Computed values

Task: estimate the r2SCAN result for CoNiSi4 (R-3m).
Answer: CIELAB lightness L* 66, CIELAB a* -3, b* coordinate in CIELAB colour space -9 and C* (CIELAB color) 10

Q: What does r2SCAN give for YNi9Si3 (C2/m)?
A: The CIELAB lightness L* is 82, the CIELAB a* is 0.00, the b* coordinate in CIELAB colour space is 5 and the C* (CIELAB color) is 5.

Q: What does r2SCAN give for Nb3Al2N (P4_132)?
A: The CIELAB lightness L* is 77, the CIELAB a* is 3, the b* coordinate in CIELAB colour space is 4 and the C* (CIELAB color) is 5.

Task: estimate the r2SCAN result for La3Pt2Ga3 (Cmcm).
Answer: CIELAB lightness L* 76, CIELAB a* 5, b* coordinate in CIELAB colour space 12 and C* (CIELAB color) 13

Task: estimate the r2SCAN result for Y2Ni3Ge (R-3m).
Answer: CIELAB lightness L* 75, CIELAB a* 5, b* coordinate in CIELAB colour space 2 and C* (CIELAB color) 6

Q: What does r2SCAN give for Fe2Pt3Cu (P4/mmm)?
A: The CIELAB lightness L* is 82, the CIELAB a* is 0.00, the b* coordinate in CIELAB colour space is 0.00 and the C* (CIELAB color) is 0.00.

Q: What does r2SCAN give for La2TiIr3Si4 (P-4m2)?
A: The CIELAB lightness L* is 74, the CIELAB a* is 2, the b* coordinate in CIELAB colour space is 2 and the C* (CIELAB color) is 3.

Q: What does r2SCAN give for HfZr2Co (Pnma)?
A: The CIELAB lightness L* is 80, the CIELAB a* is -1, the b* coordinate in CIELAB colour space is 1 and the C* (CIELAB color) is 2.

Task: estimate the r2SCAN result for LaPdGe (P-6m2).
Answer: CIELAB lightness L* 70, CIELAB a* 3, b* coordinate in CIELAB colour space -2 and C* (CIELAB color) 4

Q: What does r2SCAN give for Mg2Ir (I4/mmm)?
A: The CIELAB lightness L* is 76, the CIELAB a* is 1, the b* coordinate in CIELAB colour space is 6 and the C* (CIELAB color) is 6.

Task: estimate the r2SCAN result for Sc3P2Se (I4/mmm).
Answer: CIELAB lightness L* 65, CIELAB a* -1, b* coordinate in CIELAB colour space -2 and C* (CIELAB color) 2

Q: What does r2SCAN give for MgNb2Ni9 (P4/mmm)?
A: The CIELAB lightness L* is 84, the CIELAB a* is 1, the b* coordinate in CIELAB colour space is -1 and the C* (CIELAB color) is 1.